DFT results

4H-SiC, Ta_i center, 4H polytype, +3 charge state, free-carrier scattering neglected, directionally averaged; HSE06 (partly with r²SCAN force constants) + T-matrix and Boltzmann transport (remark: the same calculation in r2SCAN missed its lab check on dopants that give free carriers; the defect's scattering is probably a little low; from a small supercell, whose images affect the defect strongly); phononic thermal conductivity at 300 K with 1 × 10¹⁷ defects per cubic centimeter 462 W/(m·K); phononic thermal conductivity at 300 K with 1 × 10¹⁸ defects per cubic centimeter 408 W/(m·K); phonon thermal conductivity at 300 K and a defect density of 1 × 10¹⁹ cm⁻³ 266 W/(m·K); κph (T = 300 K, N_def = 1 × 10²⁰ cm⁻³) 101 W/(m·K)